Calculated properties

clean, distorted cubic TaN(100) surface, F atom (bonded to B) of intact adsorbed BF3, at a coverage of 0.65/nm² by r2SCAN ΔSCF on r2SCAN+rVV10 geometries (remark: not checked against measurements; the thin slab distorts; the surface is metastable, as it has a lower form; the slab is probably too thin, so it may be 0.4 eV off) => F 1s binding energy shift relative to F bonded to B in gas-phase BF3 (work function of the adsorbate-free surface added) -4.34 eV, F 1s BE shift, initial-state part (adsorbate-free surface WF added, reference: F bonded to B in gas-phase BF3) -1.90 eV, F 1s BE shift due to final-state effects, referenced to F bound to B in BF3 vapor (WF of the adsorbate-free surface added to the BE) -2.44 eV
ordered Sc0.125Al0.875N (Cm, no. 8), rhenium replacing aluminum, ordered alloy, Wyckoff position 2a, coordinated by 4 N at an average distance of 1.91 Å by HSE06 => d_NN(Re–N) at q = +1 1.94 Å, magnitude of the Re displacement from its lattice site for defect charge +1 0.37 Å, d_NN(Re–N) at q = 0 1.95 Å, magnitude of the Re displacement from its lattice site for defect charge 0 0.39 Å, d_NN(Re–N) at q = -1 1.93 Å, magnitude of the Re displacement from its lattice site for defect charge -1 0.43 Å
hydroxylated α-cristobalite SiO2(101) (single silanols, 4.9 OH/nm²), Al atom (bonded to 3 O, and to O of the surface) of intact adsorbed Al(OEt)3, at a coverage of 0.61/nm² by r2SCAN on r2SCAN+rVV10 geometries => net Bader charge of the aluminum atom in the ground state 2.48 e, Bader charge of Al with the core hole (hole charge included) 2.95 e, Bader electrons gained by the adsorbate upon core-hole creation (overestimates the charge transfer) 0.13
amorphous 5:1:3 indium-gallium-zinc oxide, In atom (bonded to 5 O; 3.83 Å from the defect) at an O vacancy holding one H (charge -1; as H on metal; the missing O was bonded to 3 In and 1 Zn; nearest metals In at 1.6 Å, In at 2.0 Å, Zn at 2.1 Å, In at 2.7 Å and In at 3.4 Å) by HSE06 on r2SCAN geometries (remark: such values missed their lab check, which had only other elements; a learned potential made the glass; it may ionize in a larger cell; metals trap two of the electrons, and in HSE06 such forms are almost never as stable as charge +1) => C_Q (e²qQ/h) of ¹¹⁵In -246 MHz
a 5-atom Zn cluster on Ta(110), lowest heaped or upright form by r2SCAN+rVV10 => minimum Zn–Zn distance within the cluster 2.43 Å, d_min to surface Ta 2.68 Å, Bader charge transfer from the cluster to the support (positive when the cluster loses electrons) -1.02 e, Hirshfeld-partitioned net spin moment on the supported cluster 0.0 Bohr magnetons, E_adh, frozen free-cluster reference (positive = bound) 8.66 eV
ordered In0.75Al0.25As (P-43m, no. 215), manganese at an interstitial site, ordered alloy, elemental reference states for all atomic chemical potentials by rev-vdW-DF2 with HSE06 band edges (remark: a lower state may be missing; not checked against measurements) => defect formation energy E^f for a mid-gap Fermi level 1.07 eV, equilibrium charge state for a mid-gap Fermi level 2 e
Ga vacancy with 3 added H near the amorphous SiO2/amorphous InGaZnO4 interface, z = 2.6 Å into amorphous InGaZnO4, with z = 0 at interface 1 by HSE06 (remark: one site in one model; a metastable level; the glass itself may hold the carrier; includes a wider rearrangement of the stack; this method missed its lab check) => (+2/+1) charge transition level above the VBM of amorphous InGaZnO4 2.34 eV
gaseous BEt2Cl, name: chlorodiethylborane by binary-encounter-Bethe (BEB) theory on Hartree-Fock orbitals with an ωB97M-V threshold (remark: this method missed its lab check) => peak value of the total electron ionisation cross-section Q_ion 15.8 Å²
AlSb (F-43m) with Sn replacing 1.56% of the Al atoms (2.7×10²⁰ cm⁻³), ordered neutral dopants, r2SCAN+rVV10 lattice parameters of the pristine host, spin-orbit coupling neglected by LAK on r2SCAN geometries (remark: not checked against measurements; one dopant per cell can't show mixed charge states) => free carriers per dopant in the host bands 0.00
Ir(111) covered by a quarter monolayer of fcc-hollow O in a (2×2) structure, band of the bend of CH bonded to two C and Ru (mixed with the C-C stretch of CH bonded to two C and Ru; C-C stretch of CH2 bonded to two C; the highest in wavenumber of 6 such; one mode per cell) at the reacting site after the step Ru(EtCp)2 → C14H17Ru* + H* (Ru(EtCp)2 dissociates at a C-H bond of an ethyl's CH3), A_cell = 1.0 nm² by r2SCAN+rVV10 (remark: the product may have lower forms) => contrib. of named motion to band 41 %
In-Zn-O in the amorphous phase (In:Zn at. ratio 2:1), H atom (neighbours In at 1.92 Å (which has 4 O), In at 2.03 Å (4 O); nearest O at 2.63 and 2.65 Å) at an O vacancy holding one H (charge +1; as H on metal; the missing O was bonded to 3 In and 1 Zn; nearest metals In at 2.1 Å, Zn at 2.4 Å, In at 2.6 Å, In at 2.7 Å and In at 3.0 Å) by HSE06 on r2SCAN geometries (remark: such values missed their lab check, which had only other elements; a learned potential made the glass; includes a lasting rearrangement of the glass) => ²H quadrupole coupling constant C_Q 0.044 MHz, EFG asymmetry parameter η 0.42
amorphous 2:3:1 indium-gallium-zinc oxide, In atom (bonded to 5 O at 2.06 to 2.27 Å), pristine structure from quench run 6 by HSE06 on r2SCAN geometries (remark: such values missed their lab check, which had only other elements; a learned potential made the glass) => C_Q (e²qQ/h) of ¹¹⁵In -237 MHz